{"formula": "amorphous SiO2 with a surface OH concentration of 4.1 × 10¹⁴ cm⁻²", "case": "etch step (*O)SiCl3 + HCl(g) + H2O(g) → *OH + H2O(g) + SiCl4(g) (HCl breaking the last Si-O back bond, with H2O as the proton's relay; once the site has reacted with 2 HCl), at the Si that starts bonded to O at 1.61, Cl at 2.01, Cl at 2.03 and Cl at 2.04 Å, whose 1.61 Å bond breaks, 1.45 nm² cell", "xc": "HSE06-D3(BJ)//r2SCAN+rVV10 with a CCSD(T) cluster correction", "remark": "not checked against measurements; a proton is already shared or passed in the adsorbed state; one patch of a glass that a learned potential made; one site of one small amorphous model; the surface is metastable, as it has a lower form", "energy change on co-adsorbing the two unreacted molecules (negative means bound) [eV]": -0.85}